Computed values

formula & symmetry & method & remark & energy of mixing ΔE_mix (reference states: Co2Pt2Ni3 and Fe2Pt2Ni3, both in space group R-3m) [meV atom⁻¹] \\
\hline
Fe3CoPt4Ni6 & Pm, No. 6 & HSE06 & doubtful: it includes the strain energy of another functional's geometry & -42.91 \\